Calculated properties

Fr$_{5}$BrClI$_{3}$ [Cm, no. 8]
functional: HSE06 hybrid DFT
energy of mixing ΔE$_{mix}$ (reference states: Fr$_{5}$Br$_{2}$I$_{3}$ and Fr$_{5}$Cl$_{2}$I$_{3}$, both in space group C2/m): 0.357 meV atom⁻¹